ThZr2N4 (space group Pnma) was studied in HSE06, where its calculated energy gap including spin-orbit interaction equals 1.19 eV and its formation energy ΔE_cp relative to the most competing phases equals 27 meV/atom.
Within r²SCAN+rVV10, SrSiF (space group R-3m) is found to have a K_0 of 67 GPa.
sodium zirconium nitride (Na3Zr6N8) (space group #164) was studied in r2SCAN, where its ρ equals 5.17 g/cm3, its formation energy ΔE_cp relative to the most competing phases equals 31 meV/atom, its cohesive energy E_c equals 6.01 eV atom⁻¹ and its D(E_F) equals 0.19 per eV per atom.
Within r²SCAN+rVV10, potassium zirconium selenide (KZr2Se4) (space group #62) is found to have a K_0 of 59 GPa.